formula & symmetry & method & result \\
\hline
WMoC & P3̄m1, no. 164 & PET-MAD-S 1.6 (machine-learned potential) & volume 12 Å³ per atom \\
Nb₂H & C222, no. 21 & DFT-r2SCAN & theoretical band gap 0.0 eV \\